Calculated properties

Q: What does HSE06-D3(BJ) on r2SCAN+rVV10 geometries give for one Se atom on a free-standing trigonal-prismatic (1H) MoS2 monolayer with one upper-plane S atom exchanged for O (translocation transition state) (remark: bonds of the sheet break open; new bonds form within the sheet)?
A: The computed Γ-point band gap (81-atom sheet supercell) is 0.94 eV.